Simulation summary

Calculations on the (10-11) AuPt₂Sn₄ surface [No. 166] (11.3 Å thin film) with BEEF-vdW yield a work function of 4.5 eV.
Calculations on Sn_Al (site 2 of 2) in D022 vanadium trialuminide (1 of 27 replaced) with DFT (r2SCAN) (remark: doubtful: the average over energy may be far from the value at the Fermi level itself, and can even change the other way) yield a density of states within about 0.4 eV of the Fermi level of 0.220 states/eV per atom.
With SevenNet-0 (machine-learned potential), we obtain for InSn [Pmmn] a formation energy of 0.0 eV per atom.
With DFT (r2SCAN), we obtain for V_Fe⁰ in AuFe₂Hf₅ [No. 140] (32-atom supercell) a density of states within about 0.4 eV of the Fermi level of 0.837 states/eV per atom.
Calculations on the (101) Ir₅MoV₄ surface [No. 123] (10.8 Å thin film) with hybrid DFT (HSE06) yield a work function of 4.4 eV.
With LAK, we obtain for NbPt₂ [No. 71] a density of states within about 0.4 eV of the Fermi level of 0.516 states/eV per atom.
Calculations on the (100) surface of Ti6Ni2N [C2/m] (20.1 Å film) with DFT (PBEsol) yield a surface energy of 2.6 J/m².
With DFT (PBEsol), we obtain for the (010) NiYZn₃ surface [No. 11] (4.0 Å thin film) a work function of 3.6 eV.